amorphous indium-gallium oxide (2:1 In:Ga), O atom (bonded to 2 In and 1 Ga; to 3 In and 1 Ga without the defect; 1.78 Å from the defect) at an O vacancy (charge +2; the missing O was bonded to 2 In and 1 Ga; nearest metals Ga at 2.0 Å, In at 2.3 Å, In at 2.5 Å, Ga at 2.7 Å and In at 3.0 Å) by r²SCAN (remark: not checked against measurements; a learned potential made the glass; without the cell's charged background, about 0.2 eV higher per unit of positive charge; with the core hole its sign may differ) => O 1s binding energy shift in the initial-state approximation, relative to the O mean in the pristine film -0.33 eV, O 1s binding energy shift in the initial-state approximation, relative to the same atom without the defect -0.30 eV
ferroelectric LiTaO3 (R3c), Pt on Li's site, in the growth that favours it most, with chemical potentials relative to the elements of 0 eV for Pt and -3.31 eV for Li by r2SCAN with HSE06 band edges (remark: not checked against measurements) => energy of formation for net charge +3 with the electron chemical potential at the VBM -6.71 eV, energy of formation for net charge +2 with the electron chemical potential at the VBM -3.45 eV, energy of formation for net charge +1 with the electron chemical potential at the VBM -0.24 eV, energy of formation for net charge 0 with the electron chemical potential at the VBM 3.41 eV, energy of formation for net charge -1 with the electron chemical potential at the VBM 6.59 eV, defect formation energy with E_F halfway between the VBM and CBM 1.44 eV
Bi_2/CH3–Si(111) (one CH3 on each top-layer Si atom), adsorption only, no surface reaction by HSE06+D3(BJ)//r2SCAN+rVV10 (remark: the same calculation in r2SCAN+rVV10 missed its lab check) => energy of the heaped or upright form relative to the flat-lying form 0.12 eV
H-terminated diamond(111), with one H on each top C atom, ordered monolayer of the alkene C12H7F17 (C-H* + R-CH=CH2 → C-CH2CH2R*, R = 1H,1H,2H,2H-perfluorodecyl) by optB88-vdW on rev-vdW-DF2 geometries (remark: not checked against measurements; a small difference, which magnifies errors) => ΔE_rxn per additional molecule for a coverage change from 2.61 to 3.04 nm⁻² (exothermic if negative) -3.2 eV, ΔE_rxn per additional molecule for a coverage change from 3.04 to 3.65 nm⁻² (exothermic if negative) -0.8 eV
cubic BAs (F-43m), substitutional Sb impurity at the B site (Sb_{B}), μ_tot(q = +2) = 0 μB, μ_tot(q = +1) = 1 μB by r²SCAN => ΔQ (+2/+1) 0.76 amu^½ Å, maximum atomic displacement between charge states +2 and +1 0.04 Å
diamond-cubic Ge (Fd-3m), C on Ge's site next to N on Ge's site, at the measured lattice, charge 0, spin 1/2, about C3v symmetry, nucleus: Ge with 4 Ge at 2.44 to 2.50 Å, 3.88 Å from the atom with the most spin, mean of 6 alike by r2SCAN on HSE06 geometries (remark: the isotropic part lacks core polarization) => ⁷³Ge Fermi contact hyperfine interaction -3.95 MHz, uniaxial part (A∥ − A_iso)/2 of the Ge-73 hyperfine tensor -0.50 MHz
Sn-doped GaN (P63mc, 6.25% of N sites substituted, 2.7×10²¹ cm⁻³), periodically repeated neutral dopants, lattice constants fixed at the undoped r2SCAN values, no SOC by HSE06 on r2SCAN geometries (remark: not checked against measurements) => calculated mean position of the lowest impurity band in the majority spin channel within the gap above E_VBM 1.01 eV, calculated bottom of the lowest in-gap impurity band (majority spin) above the VBM 0.72 eV, calculated lowest spin-majority gap impurity band, upper edge above the VBM 1.34 eV, degree of filling of the lowest majority-spin impurity band in the forbidden gap 100 %, Sn site-projected fraction of the lowest majority-channel impurity band in the gap 37 %, Sn-neighbor share of the lowest majority-spin in-gap impurity band 32 %
diffusion of the N vacancy along the Σ3 (111)[1-10] symmetric tilt grain boundary in rock-salt TiN by RPBE (remark: not checked against measurements) => segregation energy of the defect from the TiN lattice interior (negative = trapped at the boundary) -0.06 eV
intermediate in the aqueous cleavage of the Si-Si bond of Si(SiH3)(OH)2-SiH3 (a cluster model of silicon) by HF, 1 further explicit water, etchant at 1 mol/L, associative path; at this point: adduct by ωB97M-V/SMD//B3LYP-D4 => Wiberg bond index (WBI) for the Si-Si bond to the departing group 0.92, central Si atomic charge (IAO) 1.14 e, leaving Si atom charge (IAO) 0.33 e, Wiberg bond index (WBI) for the new Si-F bond 0.42
TiN(001)/ZrO2(010)/TiN(001) heterostructure with ZrO2 in the monoclinic phase, Ti atom (bonded to 4 N at 2.04 to 2.14 Å and 1 O at 2.23 Å; 3.3 Å from the defect's centre; in the electrode's outer plane) at Al on N's site (2.4 Å into the monoclinic ZrO2(010) from the electrode's outer plane) in a stack by PBEsol ΔSCF on r2SCAN geometries (remark: atoms' shifts narrowly missed their lab check; one small model of the interface; the stack has a lower, rebuilt form; includes a wider rearrangement of the stack; atoms move off their sites; the stack's own moments are left out) => E_B(Ti 2p, with defect) − E_B(Ti 2p, same atom without defect) -0.37 eV, initial-state Ti 2p binding energy shift relative to the same atom in the defect-free structure -0.40 eV, final-state (screening) contribution to the Ti 2p binding energy shift relative to the same atom in the defect-free structure 0.03 eV
AlSc (Pm-3m), vacancy-mediated Co diffusion, occupying the Sc lattice site, associated with a missing Sc atom by optB86b-vdW on r2SCAN geometries (remark: not checked against measurements; the whole cell distorts, so it may depend on the cell's size; activation energies built on it missed their lab check) => migration barrier in all three dimensions 1.37 eV, energy of the highest solute–vacancy exchange transition state above the lowest-energy solute–vacancy pair 1.48 eV
SiO2/4H-SiC structure (polar faces) after nitridation, Si atom (bonded to 4 O at 1.57 to 1.79 Å; 2.8 Å from the defect's centre; 5.0 Å into the amorphous SiO2 from the interface at the C face (000-1) of 4H-SiC) at an O vacancy (charge +2; 2.3 Å into the amorphous SiO2 from the interface at the C face (000-1) of 4H-SiC) in a stack by PBEsol ΔSCF on HSE06 geometries (remark: atoms' shifts narrowly missed their lab check; one small model of the interface; the frozen core made Si's shifts 12% too large in test molecules; not converged with the cell's size) => E_B(Si 2p, with defect) − E_B(Si 2p, same atom without defect) 1.90 eV, initial-state Si 2p binding energy shift relative to the same atom in the defect-free structure 1.85 eV
dangling bond on a germanium atom with two Ge and one O nearest neighbors, in the vicinity of the Al2O3/Ge(001) interface, 0.3 Å into the Ge from interface 2, the lower (001) face of Ge against Al2O3, total charge 0, reaction: Ge• + H2 → Ge-H + H by LC-ωPBE (remark: one path at one site in one model; an end point may not be fully relaxed; not checked against measurements) => reaction energy from isolated reactants to isolated products 1.35 eV
SiO2(101) (α-cristobalite, 4.9 single silanols/nm²), band of the Si-O stretch of OH bonded to Si (mixed with the motion of the slab's own bonds; the higher in wavenumber of 2 such; one mode per cell) at the reacting site after the step Mg-O-H* + HfCl4 → Mg-O-HfCl3* + HCl (earlier: MgCp2 binds at O-H and loses Cp as CpH, then H2O replaces the grafted group's Cp with OH, releasing CpH), cell covering 1.6 square nanometres by r2SCAN+rVV10 (remark: the product may have lower forms) => mean bond distance of the stretching bonds 1.615 Å, axial component of the bond's Cartesian interatomic force constant 28.9 eV/Å², share of the assigned vibration in the band 71 %
amorphous In-Ga-Zn oxide (In:Ga:Zn = 3:2:1), Zn atom (bonded to 3 O; to 4 O without the defect; 1.86 Å from the defect) at an O vacancy (charge 0; the missing O was bonded to 1 In, 1 Ga and 2 Zn; nearest metals In at 1.7 Å, Zn at 1.9 Å, Zn at 2.2 Å, Ga at 2.6 Å and In at 3.6 Å) by LAK on r2SCAN geometries (remark: such values missed their lab check; a learned potential made the glass; includes a lasting rearrangement of the glass) => zinc-67 quadrupolar coupling C_Q 19.8 MHz
gaseous MoO2Cl2(thf), name: dichlorodioxo(tetrahydrofuran)molybdenum by G0W0@ωB97X-D3(BJ)//ωB97X-D3(BJ) (remark: not checked against measurements) => binding energy of occupied level 7 counted down from the HOMO, degenerate levels counted once 12.6 eV, binding energy of occupied level 8 counted down from the HOMO, degenerate levels counted once 12.7 eV, binding energy of occupied level 9 counted down from the HOMO, degenerate levels counted once 13.2 eV, binding energy of occupied level 10 counted down from the HOMO, degenerate levels counted once 13.8 eV, binding energy of occupied level 11 counted down from the HOMO, degenerate levels counted once 14.1 eV, binding energy of occupied level 12 counted down from the HOMO, degenerate levels counted once 14.4 eV